DFT results

cubic Ti8V3CrIr4 in Pm-3m, #221 by MACE-MPA-0 (machine-learned potential) → transverse speed of sound in a polycrystal 2.986 km/s, elastic Debye temperature 406.4 K